Calculations on cesium arsenic bromide in No. 164 with HSE06 yield a calculated VBM–CBM gap of 2.5 eV.
With r²SCAN+rVV10, we obtain for PdPt3Se4 in Cmmm a K<sub>0</sub> of 114 GPa.